Calculated properties

Compound	Case	Theory	Remark	ΔG‡ at 25 °C (maximum rise in G from the reactants or any prior minimum) [kJ mol⁻¹]	log10 of the per-bond transition state theory rate in s⁻¹ at 25 °C in 1 M etchant
the aqueous oxidation of the Si-Si bond of SiF3-SiH2PH2 (a cluster model of phosphorus-doped silicon) by H2O2	3 further explicit waters, etchant at 1 mol/L, multistep oxidation	r2SCAN-D4/SMD//B3LYP-D4	this method missed its lab check	31.6	7.3
reaction of NH2OH, via its O atom, with the TiO2 cluster model Ti(OH)3-OTi(OH)3 that breaks the Ti–O bond in aqueous solution	3 added explicit waters, c(etchant) = 1 mol/L, via initial addition of the new group to the metal	ωB97M-V/SMD//B3LYP-D4	this method missed its lab check; the metal has fewer neighbors than in many solids, so may react far more easily than its film; the metal may hold too few waters; ωB97M-V's barriers on metals are below measured ones; forms with a further bridge, which can be much lower, were left out	40.7	5.7
Si-Si oxidation in the SiH2(SiH3)-SiH3 silicon cluster model by H2O2(aq)	stepwise oxidative pathway, 1 M etchant, 4 added explicit waters	PBE0-D3(BJ)/SMD//B3LYP-D4	this method missed its lab check	108.9	-6.3
wet-etch reaction in which aqueous OH⁻ breaks the Ge-Ge bond of germanium modeled as a GeH2(GeH3)-GeH3 cluster	1 additional explicit water molecule(s), etchant 1 mol/L, direct mechanism without adduct	LC-ωPBE-D3(BJ)/SMD//B3LYP-D4	this method missed its lab check; with so few waters the barrier may be far off; ωB97M-V's barriers for Ge and SiGe are far above those from measured etch rates	98.6	-4.5